Simulation summary

| formula | space group | case | functional | result |
|---|---|---|---|---|
| HfRh4Cu2Si | P4/mmm, tetragonal | - | MACE-MPA-0 (machine-learned potential) | stiffness matrix element C44 109.8 GPa; ν_VRH 0.342; longitudinal sound speed in the polycrystalline material 5.370 km s⁻¹; polycrystalline transverse sound velocity 2.631 km s⁻¹; Debye temperature ΘD from the average sound velocity 365.4 K |
| Mn5Au | P-62m, hexagonal | - | SevenNet-l3i5 (machine-learned potential) | stiffness matrix element C44 28.28 GPa; ν_VRH 0.143; longitudinal sound speed in the polycrystalline material 2.767 km s⁻¹; polycrystalline transverse sound velocity 1.786 km s⁻¹; Debye temperature ΘD from the average sound velocity 236.4 K |
| Mg4Rh2IrAu | R-3m | - | SevenNet-0 (machine-learned potential) | stiffness matrix element C44 24.81 GPa; ν_VRH 0.391; longitudinal sound speed in the polycrystalline material 4.045 km s⁻¹; polycrystalline transverse sound velocity 1.713 km s⁻¹; Debye temperature ΘD from the average sound velocity 230.3 K |
| Pt4TiSSe9 | P3m1 | - | rVV10 | stiffness matrix element C44 19.68 GPa; ν_VRH 0.268 |
| MnIrCoSn | F-43m, cubic | - | HSE12s | stiffness matrix element C44 99.42 GPa; maximum site-projected spin moment 4.317 μB; ν_VRH 0.299; longitudinal sound speed in the polycrystalline material 4.525 km s⁻¹; polycrystalline transverse sound velocity 2.425 km s⁻¹; Debye temperature ΘD from the average sound velocity 324.1 K |
| Ta6Pt7 | R-3m, rhombohedral | - | PET-OMat-S (machine-learned potential) | stiffness matrix element C44 14.26 GPa; ν_VRH 0.392; longitudinal sound speed in the polycrystalline material 4.081 km s⁻¹; polycrystalline transverse sound velocity 1.723 km s⁻¹; Debye temperature ΘD from the average sound velocity 226.0 K |
| Ta3Co4Al | P4/mmm | - | MACE-MPA-0 (machine-learned potential) | stiffness matrix element C44 78.52 GPa; ν_VRH 0.355; longitudinal sound speed in the polycrystalline material 5.087 km s⁻¹; polycrystalline transverse sound velocity 2.414 km s⁻¹; Debye temperature ΘD from the average sound velocity 338.7 K |
| LiIn3P2Te2 | P-4m2, tetragonal | - | PET-MAD-S 1.6+D3(BJ) (machine-learned potential) | stiffness matrix element C44 20.19 GPa; ν_VRH 0.302; longitudinal sound speed in the polycrystalline material 3.729 km s⁻¹; polycrystalline transverse sound velocity 1.987 km s⁻¹; Debye temperature ΘD from the average sound velocity 216.5 K |
| Pb5GeSe3S3 | P4/mmm, tetragonal | on the lattice of Pb5SnSe3S3 | DFT (PBEsol) | stiffness matrix element C44 17.31 GPa; ν_VRH 0.256; longitudinal sound speed in the polycrystalline material 3.489 km s⁻¹; polycrystalline transverse sound velocity 1.998 km s⁻¹; Debye temperature ΘD from the average sound velocity 221.1 K |
| YHg2Al2 | I4/mmm | - | PET-MAD-S 1.6 (machine-learned potential) | stiffness matrix element C44 26.40 GPa; ν_VRH 0.356; longitudinal sound speed in the polycrystalline material 3.893 km s⁻¹; polycrystalline transverse sound velocity 1.841 km s⁻¹; Debye temperature ΘD from the average sound velocity 222.0 K |
| RbRhS2 | R-3m, rhombohedral | - | PET-OMat-S (machine-learned potential) | stiffness matrix element C44 30.93 GPa; ν_VRH 0.271; longitudinal sound speed in the polycrystalline material 4.656 km s⁻¹; polycrystalline transverse sound velocity 2.609 km s⁻¹; Debye temperature ΘD from the average sound velocity 311.1 K |
| Ta8Ru3Cu5 | P4mm, tetragonal | - | MACE-MPA-0 (machine-learned potential) | stiffness matrix element C44 81.32 GPa; ν_VRH 0.360; longitudinal sound speed in the polycrystalline material 4.488 km s⁻¹; polycrystalline transverse sound velocity 2.099 km s⁻¹; Debye temperature ΘD from the average sound velocity 282.8 K |